Computed values

compound, space group, system, method, remark, result
"one Cr atom on a free-standing 1H-MoSe2 monolayer with an Se tetravacancy, two adjacent sites vacant in both the top and bottom faces", -, -, rev-vdW-DF2 on r2SCAN+rVV10 geometries, the same calculation in r2SCAN+rVV10 missed its lab check, "binding energy at the global-minimum site with respect to the free atom, positive if bound 3.36 eV; ETS (through-sheet penetration, free atom = 0) -3.03 eV; energy of the lowest-energy site referenced to the adatom on the pristine sheet -2.21 eV; energy at the top of the pass-through path measured from the adatom state on the pristine monolayer -1.89 eV"
molybdenum, No. 229, "Ti_Mo + N_i defect complex, supercell of 108 sites, pair distance 2.15 Å, 4 shared host neighbours, N with 5 neighbouring Mo", r2SCAN meta-GGA, "not checked against measurements; the interaction reaches far, so further shells and periodic images may matter", pair binding energy (positive when binding is favorable) 0.452 eV
"InSe monolayer, free-standing, with one top-side Se point vacancy and one Co atom", -, -, r2SCAN+rVV10, this method missed its lab check, "binding energy at the global-minimum site with respect to the free atom, positive if bound 4.21 eV; ETS (through-sheet penetration, free atom = 0) -2.26 eV; most favourable site energy per Co atom relative to bulk Co 0.68 eV; transition-state energy for passing through the sheet, relative to bulk Co 2.64 eV"
V on free-standing graphene with a quadruple vacancy formed by removing one C and its three nearest neighbours, -, -, r2SCAN+rVV10, this method missed its lab check, "binding energy at the global-minimum site with respect to the free atom, positive if bound 4.65 eV; most favourable site energy per V atom relative to bulk V 0.26 eV; energy of the lowest-energy site referenced to the adatom on the pristine sheet -3.57 eV"